{"formula": "α-SeO₂", "case": "window: 700 1400", "xc": "HSE06+D3", "strongest Raman line between 700 and 1400 cm⁻¹ in HSE06 [cm⁻¹]": 907, "scattering efficiency of the strongest Raman line between 700 and 1400 cm⁻¹ in HSE06 [10⁻⁹ per cm and steradian]": 532.6, "scattering efficiency of all the Raman lines between 700 and 1400 cm⁻¹, longitudinal ones aside, in HSE06 [10⁻⁹ per cm and steradian]": 697.3, "share of the strongest Raman line between 700 and 1400 cm⁻¹ in the spectrum's area, in HSE06 [%]": 26, "highest vibration at Γ, without the longitudinal shift, in HSE06 [cm⁻¹]": 973}